DFT results

cubic CoAl (110) on a rhombohedral NaInSe₂ (01-12) substrate, lattice match 3
functional: r2SCAN+rVV10
remark: this method failed a lab check: work of separation
work of separation: 1.32 J/m²